Relaxed structures from a DFT study of interstitial Mn at the perfect screw dislocation in Si (Fd-3m)

They can include metastable forms and reference structures, such as a clean host or a free molecule. Learned potentials proposed many of the starting structures, and made any amorphous part.

The defect in the dipole's cell (MnSi576, charge +1, net moment 4 μB), relaxed in r2SCAN:
577
Lattice="20.3435 -18.8596 1.9249 19.8426 18.8596 -1.9245 0 0 15.3992" pbc="T T T"
Si 28.891 9.814 -0.955
Si 13.284 8.969 -0.693
Si 26.658 9.069 -0.736
Si 13.278 6.613 -0.627
Si 15.503 9.774 -0.552
Si 24.412 13.011 -0.574
Si 17.761 5.877 -0.46
Si 24.436 5.924 -0.531
Si 19.972 9.041 -0.492
Si 22.194 9.846 -0.534
Si 15.505 12.131 -0.52
Si 22.189 12.204 -0.483
Si 19.979 6.685 -0.449
Si 17.723 12.934 -0.443
Si 17.789 3.523 -0.32
Si 17.704 15.288 -0.311
Si 19.915 16.105 -0.29
Si 13.569 -0.453 0.048
Si 15.733 0.364 -0.03
Si 39.063 0.387 0.008
Si 19.852 18.457 -0.044
Si 5.599 0.443 0.081
Si 24.645 -3.504 0.397
Si 13.504 -2.812 0.359
Si 5.488 2.787 0.358
Si 34.538 3.486 0.401
Si 26.868 -2.697 0.542
Si 28.779 0.527 0.479
Si 32.325 2.662 0.545
Si 11.319 -3.702 0.644
Si 7.72 3.511 0.608
Si 11.307 -6.021 0.719
Si 7.712 5.886 0.702
Si 29.147 -6.661 0.836
Si 30.014 6.667 0.849
Si 30.023 9.029 0.92
Si 9.055 -6.685 1.044
Si 9.926 6.655 1.048
Si 9.926 9.019 0.967
Si 31.359 -5.883 1.174
Si 27.759 6.014 1.175
Si 12.16 9.767 1.186
Si 25.544 9.851 1.236
Si 31.352 -3.501 1.254
Si 12.204 2.678 1.349
Si 27.715 3.698 1.304
Si 14.409 5.845 1.344
Si 25.545 12.215 1.299
Si 6.765 -2.663 1.379
Si 16.631 6.646 1.439
Si 23.32 6.709 1.405
Si 16.626 9.002 1.389
Si 23.317 9.066 1.373
Si 18.847 9.806 1.433
Si 14.382 12.912 1.394
Si 4.546 -3.485 1.501
Si 33.589 -2.798 1.533
Si 25.541 2.784 1.544
Si 14.425 3.487 1.492
Si 21.101 5.904 1.482
Si 18.84 12.161 1.475
Si 21.058 12.968 1.466
Si 10.286 -0.549 1.603
Si 18.911 2.736 1.638
Si 21.122 3.548 1.616
Si 21.032 15.322 1.606
Si 33.532 -0.457 1.862
Si 23.324 -0.385 1.924
Si 2.199 0.417 1.907
Si 12.405 0.354 1.883
Si 18.985 0.385 1.901
Si 25.489 0.427 1.855
Si 35.739 0.364 1.93
Si 16.779 -0.431 1.952
Si 6.679 -0.338 2.028
Si 19.162 -16.122 2.183
Si 21.373 -15.305 2.203
Si 21.276 -3.541 2.209
Si 16.83 -2.784 2.185
Si 21.35 -12.95 2.333
Si 19.088 -6.699 2.338
Si 21.306 -5.894 2.348
Si 14.619 -3.589 2.29
Si 23.486 -2.726 2.255
Si 35.668 2.707 2.273
Si 4.364 3.575 2.285
Si 16.889 -12.214 2.375
Si 23.568 -12.147 2.408
Si 16.878 -9.858 2.425
Si 23.567 -9.789 2.44
Si 19.1 -9.055 2.381
Si 14.632 -5.944 2.42
Si 14.666 -13.016 2.47
Si 25.79 -6.626 2.513
Si 10.155 -2.773 2.512
Si 12.414 -9.091 2.624
Si 25.787 -8.982 2.577
Si 12.417 -6.742 2.63
Si 28.041 -3.491 2.584
Si 31.155 3.499 2.576
Si 28.027 -5.86 2.701
Si 8.814 2.869 2.655
Si 31.155 5.86 2.703
Si 8.712 0.563 2.932
Si 28.758 0.593 2.942
Si 28.893 9.83 2.9
Si 7.935 -5.866 3.035
Si 11.059 5.85 3.041
Si 32.508 -6.739 3.098
Si 28.907 2.898 3.128
Si 26.659 9.086 3.143
Si 7.947 -3.497 3.155
Si 30.25 -2.763 3.209
Si 11.062 3.484 3.182
Si 13.284 6.634 3.227
Si 26.649 6.733 3.157
Si 13.279 8.996 3.158
Si 24.431 5.937 3.33
Si 15.505 9.779 3.298
Si 22.191 9.839 3.313
Si 15.501 12.134 3.329
Si 24.41 12.999 3.265
Si 34.717 -3.593 3.449
Si 17.755 5.87 3.388
Si 19.975 6.678 3.397
Si 19.97 9.034 3.356
Si 22.188 12.196 3.364
Si 17.72 12.938 3.408
Si 3.397 -2.718 3.483
Si 15.563 2.699 3.474
Si 17.779 3.514 3.526
Si 24.438 3.584 3.464
Si 17.699 15.293 3.541
Si 36.929 -2.786 3.554
Si 22.231 2.769 3.566
Si 19.91 16.107 3.565
Si 3.245 -0.378 3.821
Si 36.899 -0.433 3.799
Si 26.727 -0.341 3.753
Si 15.606 0.357 3.829
Si 22.272 0.419 3.83
Si 39.099 0.386 3.843
Si 19.847 18.457 3.835
Si 13.381 -0.458 3.93
Si 20.087 -0.403 3.857
Si 5.409 0.437 3.899
Si 32.507 0.363 3.872
Si 22.497 -16.093 4.102
Si 18.04 -15.34 4.142
Si 17.948 -3.569 4.126
Si 20.158 -2.755 4.103
Si 30.392 -0.551 4.148
Si 24.63 -3.49 4.243
Si 13.491 -2.803 4.208
Si 5.474 2.795 4.21
Si 18.012 -12.985 4.279
Si 24.689 -12.931 4.335
Si 20.232 -12.178 4.268
Si 20.222 -9.821 4.308
Si 22.444 -9.018 4.35
Si 15.755 -6.725 4.333
Si 22.436 -6.659 4.298
Si 17.973 -5.924 4.257
Si 34.529 3.493 4.257
Si 13.543 -12.235 4.439
Si 15.76 -9.081 4.366
Si 24.658 -5.852 4.394
Si 26.849 -2.67 4.362
Si 32.309 2.686 4.397
Si 26.912 -12.15 4.506
Si 13.541 -9.883 4.503
Si 26.911 -9.795 4.517
Si 11.259 -3.525 4.458
Si 7.659 3.685 4.494
Si 11.267 -5.9 4.555
Si 7.67 6.003 4.568
Si 29.148 -6.687 4.688
Si 30.016 6.666 4.691
Si 29.14 -9.045 4.763
Si 9.93 9.022 4.818
Si 30.021 9.026 4.767
Si 9.052 -6.666 4.902
Si 9.923 6.665 4.893
Si 31.399 -6.021 5.011
Si 27.791 5.926 5.037
Si 31.413 -3.7 5.076
Si 27.78 3.568 5.136
Si 12.161 9.767 5.061
Si 25.529 9.877 5.091
Si 6.774 -2.696 5.199
Si 12.214 2.65 5.228
Si 14.408 5.835 5.193
Si 16.627 9 5.238
Si 23.311 9.071 5.226
Si 25.531 12.23 5.156
Si 14.385 12.908 5.25
Si 4.553 -3.503 5.338
Si 14.433 3.472 5.347
Si 21.092 5.91 5.334
Si 16.631 6.641 5.29
Si 23.309 6.715 5.259
Si 18.849 9.805 5.282
Si 18.845 12.162 5.323
Si 21.065 12.971 5.314
Si 33.598 -2.813 5.377
Si 25.565 2.794 5.387
Si 8.692 0.532 5.452
Si 18.902 2.738 5.487
Si 21.111 3.556 5.468
Si 21.043 15.327 5.452
Si 33.669 -0.455 5.7
Si 6.573 -0.372 5.733
Si 18.963 0.386 5.733
Si 25.632 0.447 5.668
Si 16.775 -0.433 5.759
Si 23.423 -0.374 5.763
Si 2.207 0.415 5.809
Si 35.835 0.361 5.773
Si 12.303 0.324 5.877
Si 19.172 -16.124 6.028
Si 21.382 -15.313 6.049
Si 16.824 -2.783 6.027
Si 14.614 -3.592 6.135
Si 21.281 -3.532 6.062
Si 23.494 -2.717 6.111
Si 35.684 2.701 6.109
Si 4.36 3.574 6.141
Si 21.357 -12.957 6.181
Si 16.888 -12.209 6.227
Si 19.101 -9.05 6.234
Si 19.091 -6.694 6.192
Si 21.31 -5.888 6.2
Si 14.667 -13.01 6.327
Si 23.575 -12.155 6.258
Si 16.88 -9.852 6.277
Si 23.565 -9.799 6.289
Si 14.632 -5.946 6.261
Si 12.409 -9.084 6.446
Si 25.792 -9.018 6.42
Si 12.409 -6.728 6.433
Si 25.783 -6.657 6.355
Si 28.003 -3.511 6.396
Si 8.823 2.755 6.362
Si 31.128 3.493 6.43
Si 28.009 -5.876 6.54
Si 10.165 -2.882 6.505
Si 30.37 -0.587 6.645
Si 31.139 5.86 6.552
Si 28.89 9.821 6.746
Si 10.268 -0.577 6.782
Si 7.919 -5.861 6.895
Si 30.249 -2.893 6.915
Si 11.042 5.847 6.885
Si 32.51 -6.742 6.989
Si 7.918 -3.496 7.034
Si 28.905 2.802 7.048
Si 11.03 3.479 7.005
Si 26.643 6.743 6.966
Si 13.284 8.968 7.01
Si 26.654 9.088 6.973
Si 13.279 6.612 7.074
Si 15.504 9.773 7.148
Si 24.413 13.009 7.129
Si 17.762 5.878 7.241
Si 24.432 5.936 7.173
Si 19.973 9.041 7.21
Si 22.194 9.847 7.168
Si 15.505 12.13 7.18
Si 22.19 12.204 7.219
Si 34.715 -3.598 7.297
Si 3.418 -2.721 7.326
Si 15.579 2.708 7.335
Si 24.441 3.582 7.304
Si 19.979 6.685 7.253
Si 17.723 12.933 7.257
Si 36.925 -2.788 7.411
Si 22.231 2.77 7.408
Si 17.79 3.524 7.383
Si 17.705 15.287 7.387
Si 19.916 16.104 7.41
Si 32.395 0.32 7.568
Si 22.273 0.417 7.644
Si 3.377 -0.377 7.683
Si 20.071 -0.402 7.691
Si 26.626 -0.38 7.686
Si 36.889 -0.438 7.678
Si 15.734 0.366 7.674
Si 39.074 0.386 7.709
Si 19.854 18.456 7.66
Si 13.57 -0.451 7.75
Si 5.6 0.441 7.782
Si 28.735 0.571 7.841
Si 22.492 -16.092 7.964
Si 18.049 -15.337 7.986
Si 17.941 -3.564 7.974
Si 20.151 -2.753 7.951
Si 18.018 -12.984 8.125
Si 20.235 -12.179 8.114
Si 22.434 -6.665 8.147
Si 17.966 -5.92 8.107
Si 24.631 -3.509 8.09
Si 13.505 -2.81 8.06
Si 5.488 2.786 8.059
Si 34.532 3.473 8.088
Si 24.691 -12.931 8.195
Si 20.224 -9.824 8.156
Si 15.755 -9.079 8.216
Si 22.444 -9.021 8.198
Si 15.747 -6.722 8.184
Si 24.656 -5.867 8.238
Si 26.851 -2.703 8.219
Si 32.315 2.646 8.198
Si 13.529 -12.224 8.288
Si 13.526 -9.861 8.35
Si 11.32 -3.7 8.345
Si 7.72 3.51 8.308
Si 26.906 -12.132 8.404
Si 26.907 -9.782 8.395
Si 11.308 -6.018 8.419
Si 7.711 5.884 8.403
Si 29.143 -6.681 8.531
Si 30.016 6.675 8.542
Si 29.144 -9.042 8.614
Si 30.023 9.034 8.621
Si 9.056 -6.681 8.745
Si 9.926 6.653 8.749
Si 9.926 9.017 8.67
Si 31.367 -5.935 8.866
Si 31.368 -3.572 8.928
Si 27.735 3.695 8.938
Si 27.764 6.015 8.872
Si 12.161 9.763 8.892
Si 25.544 9.853 8.947
Si 14.408 5.847 9.046
Si 25.546 12.217 9.006
Si 6.765 -2.664 9.079
Si 12.203 2.679 9.05
Si 16.631 6.647 9.141
Si 23.32 6.712 9.11
Si 16.625 9.003 9.09
Si 23.317 9.068 9.077
Si 18.846 9.807 9.134
Si 14.381 12.912 9.094
Si 4.547 -3.487 9.203
Si 33.587 -2.815 9.224
Si 25.558 2.796 9.232
Si 14.424 3.488 9.193
Si 21.101 5.906 9.186
Si 18.84 12.162 9.177
Si 21.057 12.968 9.167
Si 10.286 -0.548 9.303
Si 18.914 2.737 9.342
Si 21.125 3.55 9.322
Si 21.031 15.322 9.307
Si 33.509 -0.468 9.487
Si 25.498 0.44 9.539
Si 23.333 -0.381 9.621
Si 2.2 0.416 9.609
Si 12.405 0.355 9.584
Si 18.985 0.387 9.611
Si 35.724 0.354 9.606
Si 16.779 -0.43 9.658
Si 6.679 -0.339 9.729
Si 19.162 -16.123 9.882
Si 21.372 -15.306 9.904
Si 21.276 -3.54 9.908
Si 16.831 -2.783 9.887
Si 21.349 -12.952 10.033
Si 19.089 -6.7 10.038
Si 21.307 -5.894 10.048
Si 14.62 -3.588 9.991
Si 23.487 -2.723 9.954
Si 35.659 2.696 9.961
Si 4.364 3.575 9.986
Si 16.886 -12.219 10.073
Si 23.567 -12.15 10.108
Si 16.877 -9.86 10.124
Si 23.563 -9.794 10.14
Si 19.099 -9.056 10.081
Si 14.633 -5.943 10.121
Si 14.663 -13.024 10.161
Si 25.781 -6.639 10.21
Si 10.155 -2.772 10.212
Si 31.168 3.49 10.236
Si 12.416 -9.089 10.323
Si 25.782 -8.991 10.276
Si 12.418 -6.74 10.331
Si 28.005 -3.525 10.26
Si 28.785 0.532 10.304
Si 28.018 -5.886 10.394
Si 8.814 2.869 10.355
Si 31.157 5.855 10.389
Si 8.712 0.563 10.632
Si 28.893 9.829 10.601
Si 7.935 -5.865 10.738
Si 11.059 5.851 10.743
Si 32.508 -6.744 10.809
Si 28.928 2.841 10.754
Si 7.948 -3.496 10.856
Si 30.232 -2.889 10.859
Si 11.061 3.484 10.883
Si 13.283 6.637 10.93
Si 26.66 6.711 10.86
Si 13.277 8.999 10.866
Si 26.665 9.073 10.85
Si 24.436 5.932 11.032
Si 15.504 9.782 10.999
Si 22.19 9.84 11.016
Si 15.499 12.138 11.031
Si 24.409 13.001 10.968
Si 34.716 -3.591 11.146
Si 17.755 5.87 11.089
Si 19.974 6.679 11.099
Si 19.969 9.035 11.057
Si 22.187 12.197 11.065
Si 17.718 12.941 11.109
Si 3.397 -2.718 11.184
Si 15.562 2.699 11.175
Si 17.778 3.514 11.228
Si 24.455 3.579 11.16
Si 17.696 15.297 11.242
Si 36.928 -2.786 11.252
Si 22.245 2.766 11.268
Si 19.907 16.108 11.265
Si 26.8 -0.345 11.39
Si 30.393 -0.644 11.476
Si 3.245 -0.378 11.523
Si 36.877 -0.434 11.492
Si 32.508 0.325 11.533
Si 15.604 0.357 11.531
Si 22.298 0.416 11.538
Si 39.084 0.385 11.54
Si 19.837 18.458 11.533
Si 13.379 -0.459 11.632
Si 20.105 -0.403 11.563
Si 5.409 0.437 11.6
Si 22.497 -16.094 11.802
Si 18.034 -15.345 11.842
Si 17.952 -3.569 11.827
Si 20.163 -2.754 11.805
Si 24.639 -3.484 11.938
Si 13.49 -2.803 11.909
Si 5.475 2.796 11.91
Si 18.009 -12.989 11.977
Si 24.689 -12.93 12.035
Si 20.23 -12.179 11.968
Si 20.222 -9.822 12.008
Si 15.756 -6.726 12.033
Si 22.44 -6.656 11.998
Si 17.974 -5.924 11.957
Si 34.534 3.476 11.961
Si 13.545 -12.242 12.132
Si 15.76 -9.083 12.065
Si 22.445 -9.016 12.05
Si 24.664 -5.848 12.092
Si 26.865 -2.667 12.054
Si 32.301 2.658 12.066
Si 26.912 -12.149 12.206
Si 13.541 -9.888 12.201
Si 26.911 -9.794 12.218
Si 11.259 -3.526 12.159
Si 7.659 3.686 12.195
Si 11.267 -5.901 12.256
Si 7.671 6.006 12.269
Si 29.145 -6.683 12.391
Si 30.027 6.654 12.38
Si 29.14 -9.043 12.465
Si 9.93 9.028 12.521
Si 30.022 9.019 12.465
Si 9.051 -6.666 12.603
Si 9.923 6.669 12.595
Si 31.394 -6.009 12.718
Si 27.821 5.878 12.73
Si 31.413 -3.683 12.785
Si 27.81 3.488 12.847
Si 12.158 9.781 12.765
Si 25.53 9.873 12.79
Si 6.774 -2.695 12.9
Mn 29.781 1.245 12.857
Si 12.213 2.649 12.927
Si 14.408 5.834 12.893
Si 16.626 9.001 12.938
Si 23.312 9.068 12.926
Si 25.532 12.227 12.856
Si 4.553 -3.502 13.04
Si 14.432 3.471 13.046
Si 21.094 5.907 13.033
Si 16.63 6.642 12.99
Si 23.311 6.71 12.958
Si 18.848 9.807 12.981
Si 18.844 12.164 13.022
Si 14.382 12.915 12.952
Si 21.063 12.973 13.014
Si 33.601 -2.81 13.077
Si 25.575 2.772 13.087
Si 8.692 0.533 13.153
Si 18.905 2.736 13.185
Si 21.116 3.553 13.165
Si 21.041 15.329 13.151
Si 33.632 -0.455 13.417
Si 6.574 -0.371 13.433
Si 18.968 0.385 13.431
Si 25.723 0.433 13.361
Si 16.778 -0.435 13.458
Si 23.483 -0.377 13.461
Si 2.2 0.416 13.507
Si 35.81 0.354 13.471
Si 12.3 0.324 13.577
Si 19.168 -16.125 13.728
Si 21.38 -15.313 13.749
Si 16.824 -2.785 13.726
Si 14.614 -3.595 13.835
Si 21.291 -3.531 13.762
Si 23.51 -2.719 13.813
Si 35.68 2.695 13.821
Si 4.361 3.576 13.84
Si 21.357 -12.956 13.881
Si 16.882 -12.218 13.927
Si 19.099 -9.053 13.934
Si 19.093 -6.695 13.892
Si 21.314 -5.887 13.9
Si 14.657 -13.023 14.025
Si 23.576 -12.151 13.958
Si 16.876 -9.859 13.976
Si 23.569 -9.794 13.989
Si 14.632 -5.949 13.961
Si 12.41 -9.09 14.145
Si 25.797 -9.008 14.12
Si 12.409 -6.732 14.132
Si 25.792 -6.643 14.056
Si 28.016 -3.478 14.101
Si 8.823 2.756 14.061
Si 28.018 -5.851 14.242
Si 10.164 -2.883 14.205
Si 31.126 3.463 14.159
Si 31.129 5.847 14.249
Si 10.267 -0.577 14.482
Si 7.918 -5.862 14.595
Si 30.258 -2.814 14.602
Si 30.392 -0.479 14.576
Si 11.042 5.847 14.584
Si 32.502 -6.722 14.701
Si 7.917 -3.496 14.734
Si 11.03 3.479 14.704
Si 26.653 6.716 14.655
Si 28.899 2.746 14.852
Si 34.712 -3.591 15.006
Si 3.416 -2.718 15.025
Si 15.579 2.706 15.032
Si 24.446 3.569 15.004
Si 36.923 -2.784 15.113
Si 22.234 2.764 15.104
Si 22.294 0.411 15.333
Si 3.375 -0.375 15.38
Si 20.084 -0.405 15.382
Si 26.68 -0.371 15.432
Si 36.873 -0.435 15.382
Si 32.447 0.345 15.353
Si 20.154 -2.755 15.649
Si 22.492 -16.09 15.662
Si 18.045 -15.339 15.687
Si 17.942 -3.566 15.672
Si 18.015 -12.985 15.825
Si 20.234 -12.179 15.813
Si 22.438 -6.663 15.848
Si 17.965 -5.923 15.806
Si 24.692 -12.927 15.894
Si 20.224 -9.823 15.856
Si 15.751 -9.086 15.916
Si 22.446 -9.019 15.897
Si 15.745 -6.727 15.883
Si 24.661 -5.862 15.941
Si 13.526 -12.239 15.992
Si 13.521 -9.871 16.05
Si 26.907 -12.126 16.104
Si 26.91 -9.774 16.095
Si 29.145 -9.027 16.315
